r²SCAN gives Zr6IrAu (space group I4/mmm) a hyperbolic bandwidth of 0.00 eV and an average interband contribution to Im(ε) in the 800–2500 nm range of 56. r²SCAN gives ZrPtZn<sub>11</sub> (space group C2/m, #12) a hyperbolic bandwidth of 0.00 eV and an average interband contribution to Im(ε) in the 800–2500 nm range of 47. r²SCAN gives CaLa<sub>2</sub>Rh<sub>9</sub> (space group R-3m, #166) a hyperbolic bandwidth of 0.00 eV and an average interband contribution to Im(ε) in the 800–2500 nm range of 53. r²SCAN gives TaCu<sub>2</sub>Zn (space group P4/mmm, #123) a hyperbolic bandwidth of 0.00 eV and an average interband contribution to Im(ε) in the 800–2500 nm range of 27. r²SCAN gives Ag<sub>2</sub>Ga<sub>5</sub>Al<sub>5</sub> (space group C2/m, #12) a hyperbolic bandwidth of 0.00 eV and an average interband contribution to Im(ε) in the 800–2500 nm range of 115. r²SCAN predicts that La2PtAu3Zn4 (space group P-4m2) has a hyperbolic bandwidth of 0.00 eV and an average interband contribution to Im(ε) in the 800–2500 nm range of 46. r²SCAN gives Ca<sub>3</sub>Ag<sub>3</sub>Al<sub>8</sub> (space group Immm, #71) a hyperbolic bandwidth of 0.00 eV and an average interband contribution to Im(ε) in the 800–2500 nm range of 32. r²SCAN predicts that Ba<sub>2</sub>Ag<sub>3</sub>Zn<sub>2</sub> (space group Cmcm, #63) has a hyperbolic bandwidth of 0.00 eV and an average interband contribution to Im(ε) in the 800–2500 nm range of 39. r²SCAN gives SrMg2Ga4Al (space group R-3m) a hyperbolic bandwidth of 0.00 eV and an average interband contribution to Im(ε) in the 800–2500 nm range of 66. r²SCAN gives Hf<sub>4</sub>Ir<sub>2</sub>Cu<sub>3</sub> (space group P-3m1, #164) a hyperbolic bandwidth of 0.00 eV and an average interband contribution to Im(ε) in the 800–2500 nm range of 43. r²SCAN predicts that Zr<sub>3</sub>CN<sub>2</sub> (space group Immm, #71) has a hyperbolic bandwidth of 0.00 eV and an average interband contribution to Im(ε) in the 800–2500 nm range of 11. r²SCAN predicts that LaPtPO (space group P4/nmm) has a hyperbolic bandwidth of 1.46 eV and an average interband contribution to Im(ε) in the 800–2500 nm range of 4.5.